Computed values

Formula  Theory  Remark  Result
the reaction AlBr2Cl* → AlBr2* + Cl* on Al-terminated Al3Ti(110)  rev-vdW-DF2  -  d_TS(Al-Cl), breaking bond 3.10 Å; ν‡ (magnitude of the imaginary frequency, fixed slab) 69 cm^-1; transition-state net Bader charge of the adsorbate -1.48 e; ZPE correction to E_a,fwd -0.01 eV
reaction Al(EtCp)Cl2* → Al(EtCp)Cl* + Cl* on Al-terminated RuAl(100)  rev-vdW-DF2  the saddle has no imaginary mode on a rigid slab  d_TS(Al-Cl), breaking bond 3.36 Å; transition-state net Bader charge of the adsorbate -0.66 e; ZPE correction to E_a,fwd 0.05 eV